At the PBE0-D3(BJ) level, gaseous BH3(AsH3) shows a B-H distance (centre to ligand) of 1.206 Å, a B-As distance (centre to ligand) of 2.051 Å, an intrinsic atomic orbital charge on the central B of -0.63 e and a Bader charge on the central B of 1.67 e.
According to ωB97X-D3(BJ), gaseous BHF2 (name: difluoroborane) has a B-H distance of 1.191 Å, a B-F distance (center to ligand) of 1.321 Å, a F-B-F angle of 118 degrees and a F-B-H angle of 121 degrees.
At the PBE0-D3(BJ) level, gaseous BH2Ph shows a B-H distance (centre to ligand) of 1.197 Å, a B-C distance (centre to ligand) of 1.531 Å, an intrinsic atomic orbital charge on the central B of 0.00 e and a Bader charge on the central B of 1.93 e.
According to ωB97X-D3(BJ), gaseous BH2(OtBu) (name: (tert-butoxy)borane) has a B-H distance (center to ligand) of 1.201 Å, a B-O distance of 1.343 Å, a H-B-H angle of 121 degrees, a smallest H-B-O angle of 116 degrees and a largest H-B-O angle of 122 degrees.